monoclinic Cd2ZnSSe2 (Pm), point defect V_Cd× (site 1 of 4), pure-element reservoirs, 48-atom supercell
functional: DFT (PBEsol)
remark: doubtful
defect formation energy: 3.12 eV

Hf9In2Al (P4/mmm)
functional: OFR2
density of states within about 0.4 eV of the Fermi energy: 0.846 states/eV per atom

monoclinic Au5Cu7 (C2/m), point defect V_Au× (next to 2 Au and 10 Cu), 36-atom host supercell, Au-rich regime
functional: BEEF-vdW
remark: doubtful: it includes the strain energy of another functional's geometry
defect formation energy: 0.54 eV

A15 Nb3Pt (Pm-3n), Ge substituting for Nb, 1 in 24
functional: r2SCAN+SOC
remark: doubtful: it includes the strain energy of another functional's geometry
substitution energy: 0.10 eV

monoclinic Pb2Sn2SeTe3 (C2/m)
functional: r2SCAN meta-GGA
remark: doubtful
electron effective mass: 0.13 m0

orthorhombic LuScS2Br2 (Pmm2), 2D sheet, 1-layer slab
functional: HISS
ionisation energy: 7.88 eV

monoclinic Cs3RbCd2Pb2 (Pm), point defect V_Cs× (site 3 of 3), periodic cell with 32 atoms
functional: DFT-LDA
remark: doubtful
total spin magnetic moment of the cell: 0.202 Bohr magnetons
maximum spin magnetic moment on a single atom: 0.044 Bohr magnetons

WMo4S4Se6, point defect Te_Se (site 1 of 6) in a sheet, 1/12 substitution
functional: DFT-LDA
remark: doubtful: it includes the strain energy of another functional's geometry
substitution energy: 0.82 eV

tetragonal B2CS(110) (I-42d), 10.2 Å thick
functional: DFT-LDA
remark: doubtful: it includes the strain energy of another functional's geometry
specific surface energy: 2.00 J/m²

tetragonal CaRuBN (P4/nmm)
functional: HSE06 hybrid DFT
density of states within about 0.2 eV of the Fermi energy: 0.402 states/eV per atom

monoclinic HfZr6N7 (C2/m)
functional: r2SCAN meta-GGA
unit cell dimension a: 10.74 Å
lattice parameter b: 3.237 Å
lattice constant c: 9.707 Å

trigonal SrAg2Te2(11-20) (P-3m1), 6.9 Å thick
functional: DFT (PBEsol)
specific surface energy: 0.41 J/m²